Crystal, Space group, System, Functional, Remark, Result
Sn2NiFeTi2, P-4m2, "(1,1) superlattice", LDA, doubtful: it includes the strain energy of another functional's geometry, formation enthalpy -0.4 eV atom⁻¹
CrMnN2F2, Cmmm, "(1,1) superlattice", PBEsol+U, -, DOS within ~0.4 eV of E_F 0.225 states/eV per atom; spin polarisation near the Fermi level 98.80 %; largest on-site spin moment 3.697 μ_B